* Sr2MnI6 (P-31m): rVV10 (remark: doubtful) electron effective mass 2.77 mₑ
* ZnCdAt4 (P222_1), 2 + 2 superlattice: PBEsol electron effective mass 0.16 mₑ
* Cs2KNaOI2 (Immm): r2SCAN+D3(BJ) electron effective mass 0.38 mₑ
* Na2YBiTeSe3 (Pm): r2SCAN+D3(BJ)-ATM (remark: doubtful) electron effective mass 0.29 mₑ
* Rb4HIBr2 (P2/m): SCAN+rVV10 electron effective mass 0.91 mₑ
* Y3O4Br (P4/mmm): optB86b-vdW electron effective mass 0.42 mₑ
* K2NaLuF6 (I4/m): PBEsol electron effective mass 0.54 mₑ
* Rb2CdBr4 (I4/mmm): r²SCAN electron effective mass 0.44 mₑ
* BaTiN2 (P4/nmm): MS1 (remark: doubtful) electron effective mass 0.32 mₑ
* KRb2YI6 (R-3): r²SCAN (remark: doubtful) electron effective mass 2.54 mₑ
* K2AcLaTe4 (P2/m): SOGGA (remark: doubtful) electron effective mass 0.49 mₑ
* BaSr2W2O9 (R3m): LDA electron effective mass 0.80 mₑ